formula	space group	case	theory	remark	result
Ba1 Bi1 O6 Os1	P312, No. 149	-	TM	-	density of states within about 0.4 eV of the Fermi level 0.346 states/eV per atom; spin polarisation near the Fermi level 59.99 %; largest spin moment on one atom 0.755 μB
zinc-blende gallium bismuthide	-	-	MS2	-	density of states within about 0.4 eV of the Fermi level 0.118 states/eV per atom
zirconium triselenide	P21/m, No. 11	substitutional Ni on the Se site (site 2 of 3), 1 in 24	rVV10	-	density of states within about 0.4 eV of the Fermi level 0.205 states/eV per atom
Ba4Sc3O10	I4/mmm	La substituting for Ba (12-fold site), 1 in 8	GGA-PBEsol	-	density of states within about 0.4 eV of the Fermi level 0.889 states/eV per atom
InSb-IV	Cmcm	Ni substituting for In (site 1 of 2), 1 in 12	HISS	doubtful: the cells may differ in a second way, such as a distortion that only some of them made, so their differences needn't come from the stated change	density of states within about 0.4 eV of the Fermi level 0.318 states/eV per atom
S1 Se9 Sn3 Ti2	P1, No. 1	-	rVV10	-	density of states within about 0.4 eV of the Fermi level 0.401 states/eV per atom
Pt9 Sn1 Zn2	P4/mmm, No. 123	-	LDA	-	density of states within about 0.4 eV of the Fermi level 0.713 states/eV per atom
barium cuprate	P3121, No. 152	neutral O vacancy, 36-atom cell	HSE	-	density of states within about 0.4 eV of the Fermi level 0.323 states/eV per atom
cubic Laves phase GdIr2	-	substitutional Lu on the Gd site, 1 in 8	GGA-PBEsol	-	density of states within about 0.4 eV of the Fermi level 0.782 states/eV per atom; spin polarisation near the Fermi level 0.99 %; net spin moment of the cell 49.04 μB; largest spin moment on one atom 7.012 μB
SnGe9	Imm2	neutral Ge vacancy (site 5 of 5), 30-atom cell	GFN1-xTB (tight binding)	-	density of states within about 0.4 eV of the Fermi level 0.327 states/eV per atom
dizirconium silicide	I4/mcm, No. 140	substitutional Al on the Zr site, 1 in 16	optB88-vdW	-	density of states within about 0.4 eV of the Fermi level 0.641 states/eV per atom
Cu6 La1 Ni6	C2/m, No. 12	neutral Ni vacancy (10-fold site), 26-atom cell	HSE	-	density of states within about 0.4 eV of the Fermi level 0.397 states/eV per atom
hexagonal uranium sesquinitride	-	substitutional Hf on the U site, 1 in 12	rVV10	-	density of states within about 0.4 eV of the Fermi level 1.130 states/eV per atom; spin polarisation near the Fermi level 75.96 %; net spin moment of the cell 16 μB; largest spin moment on one atom 1.218 μB
tantalum disilicide	P3212, No. 153	substitutional Bi on the Si site, 1 in 18	TPSS	-	density of states within about 0.4 eV of the Fermi level 0.304 states/eV per atom
Al4 As1 N2 P1	R3m, No. 160	substitutional Ga on the Al site (site 4 of 4), 1 in 16	MS1	-	density of states within about 0.4 eV of the Fermi level 0.072 states/eV per atom
Cu2 I3	Cc, No. 9	substitutional Hg on the Cu site (site 2 of 2), 1 in 12	PBEsol+D3(BJ)	-	density of states within about 0.4 eV of the Fermi level 0.863 states/eV per atom
Na1 O6 Ru2 Sr1	Pmc21, No. 26	-	GGA-PBEsol	-	density of states within about 0.4 eV of the Fermi level 0.649 states/eV per atom; largest spin moment on one atom 0.728 μB
rock-salt ZrN	Fm-3m	Ce substituting for Zr, 1 in 16	BEEF-vdW	-	density of states within about 0.4 eV of the Fermi level 0.393 states/eV per atom
Hf3 Ni1 Sb2 Zr3	P31m, No. 157	neutral Sb vacancy, 27-atom cell	SOGGA	-	density of states within about 0.4 eV of the Fermi level 0.924 states/eV per atom
As1 Ba8 P1 Rh2	P-1, No. 2	-	optPBE-vdW	-	density of states within about 0.4 eV of the Fermi level 0.696 states/eV per atom
Si4CGe3	P-4m2	neutral Si vacancy (next to 4 Ge), 64-atom cell	LDA	-	density of states within about 0.4 eV of the Fermi level 0.111 states/eV per atom
C5 Ge2 Si7	I-4m2, No. 119	-	GGA-PBEsol	-	density of states within about 0.4 eV of the Fermi level 0.194 states/eV per atom
Ti4NiCu3	Pmm2	-	r2SCAN-L	-	density of states within about 0.4 eV of the Fermi level 0.664 states/eV per atom
Au1 Bi2 Mg6	P-62m, No. 189	neutral Bi on the Mg site (10-fold site), 27-atom cell	GGA-PBEsol	-	density of states within about 0.4 eV of the Fermi level 0.302 states/eV per atom